Calculated properties

| Formula | Space group | Functional | Remark | Energy of formation [eV/atom] | expt. |
|---|---|---|---|---|---|
| CuFePt3Ni3 | P-4m2 | PBE | - | -0.1 | - |
| ordered GaSb0.5P0.5As | I-4m2 | PET-OMat-S (machine-learned potential) | - | 0.0 | - |
| WN | F-43m | PBE | doubtful: it includes the strain energy of another functional's geometry | 0.2 | WN (phase not stated): formation enthalpy = -24 kJ/mol |
| Zr2Ti2CoPt | C2/m | PBE | doubtful: it includes the strain energy of another functional's geometry | -0.5 | - |